Computed values

When the triclinic Cd8Be8Ge16SbP31 (010) surface (space group P1) is calculated with r2SCAN (remark: may be polar), the surface energy γ is 0.9 J/m².

We ran r2SCAN+rVV10 on the (10-11) surface of Rb3K3Zn4Sn3Se13 (space group R3m) and found that its surface energy γ is 0.2 J/m².

We ran r2SCAN on the hexagonal Ir3Ru3Ce2B4 (11-22) surface (space group P6/mmm) and found that its surface energy γ is 2.3 J/m².

We ran RPBE on the (001) surface of Cd2Sn2Sb3As (space group C2) and found that its surface energy γ is 0.3 J/m².